Calculated properties

Q: What does rev-vdW-DF2 give for the reaction Ir(MeCp)* → Ir* + (MeCp)* on Ir(211) (remark: DFT didn't follow the whole path; the saddle is mainly another motion than the bond's breaking)?
A: The iridium-carbon distance in the activated complex (bond being broken) is 2.17 angstrom, the modulus of the imaginary harmonic frequency of the transition structure on a rigid slab is 90 cm^-1, the transition-state net Bader charge of the adsorbate is -0.03 e and the zero-point energy correction to the forward activation energy is -0.12 eV.